Calculated properties

crystal  space group  method  compression modulus [GPa]
orthorhombic Ir4Ni2Pd3  Immm  PET-OMat-S (machine-learned potential)  234